Simulation summary

- C9H6INO [P21/c]: r2SCAN+rVV10 electric field gradient V_zz at O 25.1 ×10²¹ V/m², EFG asymmetry parameter η at the O site 0.50, O NQCC (absolute value) 15.5 MHz, highest-frequency O NQR line 4.46 MHz, electric field gradient V_zz at N 3.50 ×10²¹ V/m², EFG asymmetry parameter η at the N site 0.43
- TlPbSbBr6 [P-31c]: r2SCAN + spin-orbit coupling spin splitting ΔE_VB 0.00 meV, linear spin-splitting coefficient for holes 0.00 eV Å, magnitude of the conduction-band spin splitting 0.00 meV, spin-splitting parameter α of the conduction band 0.00 eV Å
- NiCu3 [P2/m]: r2SCAN meta-GGA (remark: elastically unstable) elastic constant C11 339 GPa, elastic constant C12 84.7 GPa, elastic constant C13 110 GPa, elastic constant C22 316 GPa, elastic constant C23 130 GPa, elastic constant C33 295 GPa
- KNaLiI3 [P21/m]: r2SCAN+rVV10 electric field gradient V_zz at K 0.90 ×10²¹ V/m², EFG asymmetry parameter η at the K site 0.13, K NQCC (absolute value) 1.31 MHz, highest-frequency K NQR line 0.659 MHz, electric field gradient V_zz at Na 0.25 ×10²¹ V/m², EFG asymmetry parameter η at the Na site 0.27
- C18H20O8P2Pb [C2]: r2SCAN+rVV10 K_0 21 GPa
- YMgSn [Pnma]: r2SCAN meta-GGA μ_0M_s 0.089 T, spin polarisation at the Fermi level 0.0 %
- Ag3OsI2F6 [C2/m]: r2SCAN meta-GGA hole effective mass at 2° from the normal to the ab plane 0.73 m0, hole mass along the b-axis 1.2 m0, m_h at 2° to [100] 2.9 m0
- Sc2HfAl9 [P4/mmm]: r2SCAN meta-GGA R(450 nm) 58 %, R(550 nm) 58 %, R(633 nm) 54 %, R(650 nm) 53 %
- sulvanite-type copper tantalum selenide [P-43m]: r2SCAN meta-GGA elastic constant C11 80.1 GPa, elastic constant C12 16.5 GPa, elastic constant C44 20.4 GPa
- V12WSn3 [Pmmm]: r2SCAN meta-GGA first-neighbor distance r(V–V) 2.31 Å, V–W nearest-neighbor distance 2.65 Å, V–Sn nearest-neighbor distance 2.75 Å
- CuWO4 [P-1]: r2SCAN meta-GGA effective hole mass at 20 degrees from the direction perpendicular to the a–c plane 2.4 m0, hole effective mass at 34° from the normal to the ab plane 6.5 m0, m_h* (36° from a*) 24 m0
- Li4Sn3V5O16 [P1]: r2SCAN+U Li–O nearest-neighbor distance 1.75 Å, V–O nearest-neighbor distance 1.81 Å, Sn–O nearest-neighbor distance 2.02 Å
- AgVS2 [P-6m2]: r2SCAN meta-GGA V–S nearest-neighbor distance 2.36 Å, Ag–S nearest-neighbor distance 2.40 Å
- Hg3MnBr8 [R-3m]: HSE06 hybrid DFT calculated lowest direct bandgap 2.58 eV, calculated SOC-corrected band gap 2.55 eV
- CuCd3Cl8 [C2/m]: r2SCAN+U+rVV10 heat of formation -1.2 eV per atom
- Rb3ErSc2S6 [C2/m]: r2SCAN+rVV10 mean net atomic charge of Rb from Bader analysis 0.79 e, mean net atomic charge of Er from Bader analysis 1.97 e, mean net atomic charge of Sc from Bader analysis 1.90 e, mean net atomic charge of S from Bader analysis -1.36 e